Al2ScInN4 (P2/m), +0.8% uniaxial strain along [001] by DFT-r2SCAN (remark: doubtful) -> electron effective mass 0.59 m_0
Ti3ZrO8 (Cmmm), biaxial ε_∥ = -2.4%, (010) plane by DFT-PBE (remark: doubtful) -> electron effective mass 0.98 m_0
SnGe3Si2N8 (Pm) by PBE+D3(BJ) -> electron effective mass 0.31 m_0
AgCuCl2 (P-4m2) by MS2 -> electron effective mass 0.22 m_0
orthorhombic SnSe (Pnma), +2.4% (100) biaxial strain, out-of-plane dimension fixed by DFT-PBEsol -> electron effective mass 0.18 m_0
GeBi3SbTe7 (P3m1) by DFT-r2SCAN -> electron effective mass 0.12 m_0
Pb2OF2 (Cmmm) by DFT-PBEsol -> electron effective mass 0.20 m_0
orthorhombic TaLaO4, biaxial ε_∥ = +0.5%, (001) plane by DFT-PBE -> electron effective mass 1.16 m_0
Mo2SeTe3 (P-6m2) by DFT (LDA) (remark: doubtful: the k-points may have missed a band edge, or a crossing of bands) -> electron effective mass 0.65 m_0
AlGaIn2O6 (Cm), applied [001]–[010] shear of +2.25% by DFT-PBEsol -> electron effective mass 0.23 m_0
beta-Sn3N4 (P63/m) by DFT-r2SCAN -> electron effective mass 0.11 m_0
NbVO5 (Cm), +3% biaxial strain in the (001) plane, other dimensions held by DFT-PBE (remark: doubtful) -> electron effective mass 3.47 m_0
orthorhombic Ag2SO4 (Fddd) by r2SCAN+D4 -> electron effective mass 0.46 m_0
AlBN2 (P3m1) by PBE+D2 -> electron effective mass 0.50 m_0
Hf3Zr3N4O6 (Cm), +2.25% shear strain between [001] and [100] by DFT-PBEsol -> electron effective mass 1.01 m_0
Zn2Cd3S3Se2 (Cm), under uniaxial strain of +2.25% in the [001] direction, other dimensions fixed by optB88-vdW -> electron effective mass 0.10 m_0